Computed values

Si(111) with a monolayer of F (one on each outermost Si atom), etch step (*Si)2SiF2 + Br2(g) → (*Si)SiBrF2 + *SiBr (Br2 breaking the Si-Si back bond; once the site has reacted with 1 F2), lateral cell size: 1.15 nm²; transition-state theory on rev-vdW-DF2//r2SCAN+rVV10 (remark: r2SCAN+rVV10 missed its lab check on barriers; a lower path may exist; an adsorbed atom starts beneath the surface); log10 of the reaction rate per free site in s⁻¹ from the gas phase at 1 Torr and 25 °C -4.7; log10 of the reaction rate per free site in s⁻¹ from the gas phase at 1 Torr and 250 °C -1.8; log10 of the reaction rate per free site in s⁻¹ from the gas phase at 1 Torr and 600 °C 0.0; base-10 logarithm of the first-order rate constant in s⁻¹ for reaction of the adsorbed reactant at 25 °C 2.7; base-10 logarithm of the first-order rate constant in s⁻¹ for reaction of the adsorbed reactant at 250 °C 6.8
clean α-quartz SiO2(0001) with siloxane-bridge termination, etch step (*O)3SiF + H2O(g) → (*O)2SiF(OH) + *OH (H2O breaking the Si-O back bond; once the site has reacted with 1 HF), lateral cell size: 1.44 nm²; transition-state theory on HSE06-D3(BJ)//r2SCAN+rVV10 with a ωB97M-V cluster correction (remark: r2SCAN+rVV10 missed its lab check on barriers); log10 of the reaction rate per free site in s⁻¹ from the gas phase at 1 Torr and 25 °C -17.0; log10 of the reaction rate per free site in s⁻¹ from the gas phase at 1 Torr and 250 °C -8.8; log10 of the reaction rate per free site in s⁻¹ from the gas phase at 1 Torr and 600 °C -4.3; base-10 logarithm of the first-order rate constant in s⁻¹ for reaction of the adsorbed reactant at 25 °C -11.3; base-10 logarithm of the first-order rate constant in s⁻¹ for reaction of the adsorbed reactant at 250 °C -1.7
2×1-reconstructed Ge(001), otherwise Cl-terminated, reaction SnCl4(g) → SnCl3* + Cl* (dissociative adsorption) at the two atoms of one dimer (bare Ge and bare Ge), 2.56 nm² simulation cell; transition-state theory on HSE06-D3(BJ)//r2SCAN+rVV10 with a ωB97M-V cluster correction (remark: r2SCAN+rVV10 missed its lab check on barriers); log10 of the reaction rate per free site in s⁻¹ from the gas at 1 Torr and 400 °C 4.1; log10 of the reaction rate per free site in s⁻¹ from the gas at 1 Torr and 500 °C 3.7; log₁₀ of the first-order rate constant for reaction from the adsorbed state, in s⁻¹, at 300 °C 9.4; log₁₀ of the first-order rate constant for reaction from the adsorbed state, in s⁻¹, at 400 °C 9.8; log₁₀ of the first-order rate constant for reaction from the adsorbed state, in s⁻¹, at 500 °C 10.1